DFT results

CuMgZnTe3 (11-8) in C2/m / r2SCAN+rVV10 / E_vac − EF 5.02 eV
La3Tm2Ru2 (100) in C2/c / r²SCAN / E_vac − EF 2.72 eV
Rh2FeIn (110) in Fm-3m / r²SCAN / E_vac − EF 4.57 eV
LaPdPt2 in R-3m, (01-15) surface / PBEsol / E_vac − EF 3.77 eV